Calculated properties

## reaction (CH3)2NNH2* → N(CH3)2* + NH2* on Ir(111) precovered with 2.5 Me-amd per nm², 1.61 nm² cell, Me-amd: N,N'-dimethylacetamidinate
RPBE//rev-vdW-DF2 results
remark: the clean surface's cell may differ in width
energy of the transition state less that on the clean surface, both relative to the gas: 1.46 eV

## aluminium nitride, Sb-for-N substitution, overall spin moment 2 μB when the defect charge is +2, 1 μB when it is +1
HISS results
remark: the spin is unsure; such barriers missed their lab check, and real ones can be far lower
Marcus capture barrier (hole capture at charge +1): 0.37 eV

## non-crystalline In-Zn oxide of metal composition In:Zn = 1:2, Zn atom (bonded to 5 O; to 4 O without the defect; 2.23 Å from the defect) at interstitial H (charge -1; as a hydroxyl; nearest metals Zn at 2.2 Å, Zn at 2.4 Å, Zn at 2.5 Å, In at 2.7 Å and In at 2.7 Å)
HSE06 on r²SCAN geometries results
remark: such values missed their lab check; a learned potential made the glass; metals trap two of the electrons, and in HSE06 such forms are almost never as stable as charge +1; includes a lasting rearrangement of the glass
quadrupole coupling C_Q of ⁶⁷Zn: 20.9 MHz

## β-Si3N4 (0001) covered by 6.0 F and 6.0 NH per square nanometre, O atom (bonded to N and Si of the surface) of adsorbed atomic O, adsorbate coverage of 0.67 per nm²
r²SCAN on r²SCAN+rVV10 geometries results
remark: a bond of the surface opens
Bader charge of O (ground state): -0.97 e
Bader charge of O (with the core hole, counting its charge): -0.56 e
adsorbate's gain of Bader electrons with the core hole (which overstates the charge transfer): 0.59

## intermediate of the gas-phase ligand exchange YCp3 + Al(CH3)3 → Y(CH3)Cp2 + Al(CH3)2Cp, singlet spin state, old bonds retained alongside the new
r²SCAN-D4//ωB97X-D3(BJ) results
remark: not checked against measurements
enthalpy at 298 K relative to the separated reactants: -34.6 kJ/mol

## VAl3 (I4/mmm), D022 structure, in shear on (001) along [010], other stresses relaxed
r2SCAN results
remark: past the first instability in r2SCAN
distance between the V-Al neighbours that the load stretches most (at 24.5% shear strain): 3.322 Å
distance between the V-Al neighbours that the load stretches most (at 26.8% shear strain): 3.386 Å
distance between the V-Al neighbours that the load stretches most (at 28% shear strain): 3.424 Å
distance between the V-Al neighbours that the load stretches most (at 29.8% shear strain): 3.480 Å

## Ti(cyclo[CCHCHCHCH])Cl3 adsorbed on Si/Ti-terminated C54-TiSi2(131) (axes a < b < c)
rev-vdW-DF2 results
remark: this method missed its lab check; an adsorbate's ring lies on the surface, and has nearly left its metal; close to its periodic image, so may depend on the cell's size; some starts fell apart, so it may be short-lived
formation energy (against Ti(s), CH4(g), HCl(g) and H2(g)): -1.50 eV

## an O vacancy holding one H in amorphous In-Mg oxide (In:Mg = 5:1), Fermi level at the conduction band minimum, against ½O2 and ½H2
HSE06 results
remark: a learned potential made the glass; not checked against measurements
standard deviation over sites of the formation energy (charge +1): 0.33 eV

## monoclinic hafnium(IV) oxide, defect pair of a Ca-for-Hf substitution and a S-for-O substitution, charge -1, spin 1/2, on the O site with 3 Hf at a mean 2.08 Å, about C1 symmetry, nucleus: O with 3 Hf at 2.09 to 2.20 Å and 1 Ca at 2.35 Å, 2.94 Å from the atom with the most spin
HSE06 results
remark: this charge is never the stable one
principal ¹⁷O hyperfine value (smallest in size): -8.11 MHz
principal ¹⁷O hyperfine value (middle in size): -8.16 MHz
principal ¹⁷O hyperfine value (largest in size): -24.5 MHz
core-polarization part of the isotropic ¹⁷O hyperfine coupling: 4.38 MHz

## 2H-tungsten(IV) selenide, defect pair of a Nb-for-W substitution and H at an interstitial site, 2H polytype, at the measured lattice, charge 0, C2v symmetry, local vibrational mode: the 3rd highest of 4
RPBE results
harmonic wavenumber: 737 cm-1

## polar orthorhombic (Pca21) Hf0.5Zr0.5O2 with Sr on 3.12% of the cation sites and compensating vacancies on 1.56% of the O sites, (001) film at +3% biaxial strain, one quasi-random Zr16Hf15SrO63 cell, lowest unconstrained path found for polarization reversal in 32 formula units
HSE06 on r²SCAN+rVV10 geometries results
remark: not checked against measurements; the path passes a structure below both polar states; its saddle is one of uniform reversal
switching barrier: 2.9 meV per formula unit

## H-occupied O vacancy in amorphous In-W oxide with In:W = 14:1, averaged over sites
HSE06 (relaxed in HSE06) + transition-state theory with r²SCAN prefactors results
remark: a learned potential made the glass; not checked against measurements; only 6 of 12 sites gave a value; in r2SCAN it would probably ionise first at most sites
log10 of the lowest-barrier hop's rate per second (charge +1, from H on metal to a hydroxyl, at 100 °C): -3.8
log10 of the lowest-barrier hop's rate per second (charge +1, from H on metal to a hydroxyl, at 250 °C): 1.0
log10 of the lowest-barrier hop's rate per second (charge +1, from H on metal to a hydroxyl, at 400 °C): 3.8

## wurtzite-type Al0.75Sc0.25N containing Si at 6.25% of cation sites and charge-balancing cation vacancies at 2.08% of cation sites, (0001)-oriented film at +2% epitaxial strain, biaxial, one Al32Sc12Si3N48 special quasirandom structure, uniform switching through the hexagonal layered (h-BN-type) phase
r²SCAN+rVV10 results
mean travel of the anions relative to the cations: 0.966 Å
effective charge of an anion over its travel: -3.08 e

## a-GeSe, reaction Ge-Ge + NH3 → Ge-NH2 + H-Ge of one molecule with one Ge-Ge bond, at one 2.5 Å bond picked for a low transition state and for a low product, with the attacked Ge bonded to 3 Se and 1 Ge, and the leaving Ge to 4 Ge at angles of 82°, 107° and 112° to the bond, with the molecule beside it, before it reacts
r²SCAN+rVV10 results
remark: a learned potential made the glass
Bader charge of the attacked Ge: 0.94 e
Bader charge of the leaving Ge: 0.06 e
Bader charge of the molecule's N: -1.28 e
Bader charge of the transferred H: 0.44 e

## AlH(CH3)2 adsorbed on Al-terminated RuAl(100) with 3.1 Cp groups per nm² adsorbed beforehand, slab area 1.61 × 10⁻¹⁴ cm² per cell
r²SCAN+rVV10//rev-vdW-DF2 results
remark: the same calculation in rev-vdW-DF2 missed its lab check on clean surfaces; an adsorbed state may be short-lived; the clean surface's cell may differ in width; it binds differently on the clean surface
change in adsorption energy from the clean surface (positive if weaker): 1.09 eV

## amorphous In-Ga oxide (In:Ga = 1:1), In atom (bonded to 5 O and 1 H; to 5 O without the defect; 1.94 Å from the defect) at an O vacancy with one H 3.4 Å away (charge -1; as H on metal; the missing O was bonded to 3 In and 1 Ga; the metals nearest to the vacant site are In at 1.5 Å, In at 2.0 Å, Ga at 2.2 Å, In at 3.3 Å and Ga at 3.6 Å)
HSE06 on r²SCAN geometries results
remark: such values missed their lab check, which had only other elements; a learned potential made the glass; metals trap two of the electrons, and in HSE06 such forms are almost never as stable as charge +1
quadrupole coupling C_Q of ¹¹⁵In: 347 MHz